Computed values

rubidium, (001)-oriented film, t ≈ 11 Å, outermost Rb atoms replaced with Cs / DFT-PBEsol / vacuum work function 2.0 eV